DFT results

Q: What does HSE06 hybrid DFT give for Fr2CsTe2 (francium cesium telluride) [R-3m]?
A: The calculated band gap is 1.87 eV.

Task: estimate the DFT (PBE) result for β-InCl.
Answer: calculated band gap 1.41 eV